The (001) surface plane of B20-type GeRh (9.7 Å film) was studied in r²SCAN (remark: doubtful: it includes the strain energy of another functional's geometry), where its surface energy equals 1.20 J/m2.
Within r²SCAN, the (11-20) surface plane of SeSnTe in P3m1, no. 156 (6.2 Å film) (remark: doubtful: it includes the strain energy of another functional's geometry) is found to have a surface energy of 0.29 J/m2.
The (110) surface plane of AlCoNiRu in F-43m, no. 216 (8.1 Å film) was studied in PBEsol, where its surface energy equals 2.30 J/m2.
Within PBEsol, the (100) surface plane of Cu2Sb2Sr in P4/nmm, no. 129 (6.8 Å film) is found to have a surface energy of 0.69 J/m2.
Within PBE+D3(BJ), the (110) surface plane of chalcopyrite-type CuN2P (7.7 Å film) (remark: doubtful: it includes the strain energy of another functional's geometry) is found to have a surface energy of 1.95 J/m2.
Within PBE, the (110) surface plane of 3C-GaP (3.9 Å film) is found to have a surface energy of 0.57 J/m2. As measured, it has a surface energy of 1.5 J/m² (single crystal, (110) face, indentation bend fracture).
Within PET-OMAD-S (machine-learned potential), the (11-20) surface plane of F6RbSnTl in P3m1, no. 156 (12.4 Å film) is found to have a surface energy of 0.22 J/m2.
The (100) surface plane of PdPtSn8 in C222, no. 21 (9.8 Å film) was studied in PET-OMat-S (machine-learned potential), where its surface energy equals 0.62 J/m2.